According to HISS, an O vacancy with Mg in place of Hf beside it near the interface of amorphous HfO2 on amorphous In2O3 (0.0 Å into the amorphous HfO2 from interface 1) (remark: one site in one model; a lower structure may be missing; a hybrid's energy for a metal is a doubtful reference; not checked against measurements) has a passivation reaction energy (negative if exothermic) exchanging atoms with hcp Mg and hcp Hf (Fermi level at mid-gap of amorphous In2O3) of 5.86 eV.